Calculated properties

| crystal | case | theory | remark | result |
|---|---|---|---|---|
| the gas-phase reaction ZnH(OH) → Zn(OH) + H | - | ωB97M-V//PBE0-D3(BJ) | - | bond dissociation enthalpy, ΔH_298 344.1 kJ/mol; ΔGr at 298 K and 1 bar 310 kJ/mol; ΔGr at 500 K and 1 bar 286 kJ/mol; ΔGr at 700 K and 1 bar 262 kJ/mol |
| gas-phase reaction AlMe2(OSiMe3) → AlMe2 + OSiMe3 | - | ωB97M(2)//PBE0-D3(BJ) | not checked against measurements | bond dissociation enthalpy, ΔH_298 573.9 kJ/mol |
| the gas-phase reaction SiMe3(dmae) → SiMe3 + dmae | dmae: 2-dimethylaminoethoxo | ωB97M(2)//PBE0-D3(BJ) | not checked against measurements | bond dissociation enthalpy, ΔH_298 493.2 kJ/mol |
| gas-phase reaction VI2 → VI + I | - | ωB97M-V//PBE0-D3(BJ) | unsure, as CCSD(T) disagrees | bond dissociation enthalpy, ΔH_298 301.7 kJ/mol; ΔGr at 298 K and 1 bar 264 kJ/mol; ΔGr at 500 K and 1 bar 236 kJ/mol; ΔGr at 700 K and 1 bar 208 kJ/mol |